Simulation summary

## Hf4SSe7 (Cm), -2.4% biaxial strain in the (100) plane
PBE+D3(BJ) results
largest Se–ligand distance in the first coordination shell: 2.664 angstrom
strain perpendicular to the (100) plane: 0.887 %

## GeSb2Se2Te2 (Imm2), at p = 1 GPa
DFT (r2SCAN) results
largest Se–ligand distance in the first coordination shell: 3.040 angstrom
relative volume variation: -2.713 %

## CaMnSSe (Cm), +0.8% uniaxial strain along [100]
DFT (PBEsol) results
largest Se–ligand distance in the first coordination shell: 2.904 angstrom
avg. transverse strain εT: -0.243 %

## ordered Sn0.5Ge0.5Se (Pmc21)
rev-vdW-DF2 results
largest Se–ligand distance in the first coordination shell: 2.841 angstrom